At the r2SCAN + Landauer transport level, Mn substituting for Si at the (011) twin boundary in C54 TiSi2 (3.53 solute atoms per nm², with a the shortest axis and c the longest) (remark: this method missed its lab check on pure metals' clean boundaries; what a magnetic solute adds depends strongly on the functional; the functionals differ on the solute's moment; may not be converged) shows a spin-up areal resistance of 4.08 fΩ m² and a spin-down specific resistance of 2.88 fΩ m².
At the LDA + Landauer transport level, the L10 TiAl(101) / 7 atomic planes of Ta-terminated rock-salt TaN(111) / L10 TiAl(101) junction (stack listed bottom to top, 8:13:8 surface unit cells, maximum strain 1.2%, twist between close-packed rows of successive crystals 14° then 14°, leads aligned) (remark: the same calculation in r2SCAN missed its lab check on sharp joins of pure metals; an idealized interface; its magnetic state is unsure) shows a spin-up areal resistance of 4.90 fΩ m² and a spin-down specific resistance of 4.90 fΩ m².
According to PBEsol + Landauer transport, the bcc Mo(110) / 45.5 O atoms per nm² / hcp Ru(0001) junction (listed from the bottom up, matched at 14:15 surface cells, strained by up to 1.4%, each crystal's close-packed rows turned from the last one's by 11°) (remark: the same calculation in r2SCAN missed its lab check on sharp joins of pure metals; an idealized interface; its magnetic state is unsure; a lower structure may exist) has a spin-up areal resistance of 12.9 fΩ m² and a spin-down specific resistance of 12.9 fΩ m².
According to r2SCAN + Landauer transport, the B20 CoSi(001) / 4 atomic planes of rock-salt TiN(001) / B20 CoSi(001) junction (listed from the bottom up, matched at 1:2:1 surface cells, strained by up to 2.4%, each crystal's close-packed rows turned from the last one's by 23° then 23°) (remark: this method missed its lab check on sharp joins of pure metals; an idealized interface; sensitive to the cell, as the crystal has few channels) has a spin-up areal resistance of 1120 fΩ m² and a spin-down specific resistance of 742 fΩ m².
According to LDA + Landauer transport, cobalt on the Al sublattice at the Σ3 (111)[1-10] symmetric tilt grain boundary in RuAl with the CsCl structure (boundary loaded with 3.24 solute atoms per nm²) (remark: the same calculation in r2SCAN missed its lab check on pure metals' clean boundaries; what a magnetic solute adds depends strongly on the functional; the functionals differ on the solute's moment; may not be converged) has a spin-up areal resistance of 4.08 fΩ m² and a spin-down specific resistance of 3.50 fΩ m².
According to r2SCAN + Landauer transport, Mn segregated to the Σ11 (113)[1-10] symmetric tilt GB in face-centred cubic Rh (on Rh sites, solute coverage 8.35 atoms/nm²) (remark: this method missed its lab check on pure metals' clean boundaries; what a magnetic solute adds depends strongly on the functional; may not be converged) has a spin-up areal resistance of 0.675 fΩ m² and a spin-down specific resistance of 1.58 fΩ m².
According to LDA + Landauer transport, the (33-61) TB in TaN (WC structure) (remark: the same calculation in r2SCAN missed its lab check on pure metals' clean boundaries; sensitive to the cell, as the crystal has few channels; its magnetic state is unsure) has a spin-up areal resistance of 128 fΩ m² and a spin-down specific resistance of 148 fΩ m².
According to PBEsol + Landauer transport, Co segregated to the Σ11 (113)[1-10] symmetric tilt GB in face-centred cubic Cu (on Cu sites, solute coverage 4.72 atoms/nm²) (remark: the same calculation in r2SCAN missed its lab check on pure metals' clean boundaries; the solute hardly binds there; the solute's site lies off the boundary plane; the functionals differ widely on the added resistance; what a magnetic solute adds depends strongly on the functional; may not be converged) has a spin-up areal resistance of 0.212 fΩ m² and a spin-down specific resistance of 1.51 fΩ m².
According to LDA + Landauer transport, Mn at the (10-11)[1-210] symmetric tilt grain boundary in hcp Ru (substituting for Ru, 7.6 solute atoms per nm²) (remark: the same calculation in r2SCAN missed its lab check on pure metals' clean boundaries; the functionals differ widely on the added resistance; what a magnetic solute adds depends strongly on the functional; the functionals differ on the solute's moment; may not be converged; its magnetic state is unsure) has a spin-up areal resistance of 0.631 fΩ m² and a spin-down specific resistance of 0.631 fΩ m².
According to LDA + Landauer transport, Mn substituting for Al at the Σ5 (310)[001] symmetric tilt grain boundary in L12 Al3Sc (1.89 solute atoms per nm²) (remark: the same calculation in r2SCAN missed its lab check on pure metals' clean boundaries; the functionals differ widely on the added resistance; what a magnetic solute adds depends strongly on the functional; may not be converged) has a spin-up areal resistance of 3.58 fΩ m² and a spin-down specific resistance of 3.72 fΩ m².
According to r2SCAN + Landauer transport, the bcc Mo(110) / about 7 Å of melt-quenched MoO2 / fcc Cu(111) junction (the lowest in energy of 3 small samples, listed from the bottom up, matched at 11:14 surface cells, strained by up to 1.7%, each crystal's close-packed rows turned from the last one's by 4°) (remark: this method missed its lab check on sharp joins of pure metals; a learned potential made the glass; the film has reacted with the leads) has a spin-up areal resistance of 12.3 fΩ m² and a spin-down specific resistance of 20.9 fΩ m².
At the r2SCAN + Landauer transport level, manganese replacing nickel at a Σ5 (310)[001] symmetrical tilt boundary in CsCl-structured NiAl (boundary loaded with 1.29 solute atoms per nm²) (remark: this method missed its lab check on pure metals' clean boundaries; what a magnetic solute adds depends strongly on the functional; may not be converged) shows a spin-up areal resistance of 1.21 fΩ m² and a spin-down specific resistance of 1.88 fΩ m².
At the LDA + Landauer transport level, the Σ7 (321) twin boundary in B20 CoSi (remark: the same calculation in r2SCAN missed its lab check on pure metals' clean boundaries; sensitive to the cell, as the crystal has few channels; its magnetic state is unsure) shows a spin-up areal resistance of 60.1 fΩ m² and a spin-down specific resistance of 60.1 fΩ m².
At the PBEsol + Landauer transport level, the B20 CoSi(001) / 4 atomic planes of bcc Ta(110) / B20 CoSi(001) junction (stack listed bottom to top, 5:12:5 surface unit cells, maximum strain 3.2%, twist between close-packed rows of successive crystals 8° then 8°) (remark: the same calculation in r2SCAN missed its lab check on sharp joins of pure metals; an idealized interface; sensitive to the cell, as the crystal has few channels; its magnetic state is unsure) shows a spin-up areal resistance of 80.3 fΩ m² and a spin-down specific resistance of 80.3 fΩ m².
According to PBEsol + Landauer transport, Mn at the (310)[001] Σ5 STGB of bcc Mo (on Mo sites, solute coverage 6.37 atoms/nm²) (remark: the same calculation in r2SCAN missed its lab check on pure metals' clean boundaries; the functionals differ widely on the added resistance; what a magnetic solute adds depends strongly on the functional; the functionals differ on the solute's moment; may not be converged) has a spin-up areal resistance of 1.72 fΩ m² and a spin-down specific resistance of 1.32 fΩ m².
At the PBEsol + Landauer transport level, the (20-21)[1-210] symmetrical tilt boundary in hexagonal close-packed titanium (remark: the same calculation in r2SCAN missed its lab check; the boundary changed form in its last relaxation; its magnetic state is unsure) shows a spin-up areal resistance of 3.64 fΩ m² and a spin-down specific resistance of 3.64 fΩ m².